First-principles data

Q: What does HSE06@PBE give for the (010) surface of M'-YTaO4 [P2/c] (16.3 Å film)?
A: The IP is 8.85 eV.